Calculated properties

According to r²SCAN with semicore states, an O atom (bonded to 1 In and 2 Zn at 1.91 to 2.01 Å) in InGaZnO₄ in a low-density amorphous state at 5.24 g/cm³ (defect-free, quenched sample 6) (remark: such values missed their lab check; a learned potential made the glass; the sign means little, as η is near 1) has a C_Q(¹⁷O) of -4.63 MHz.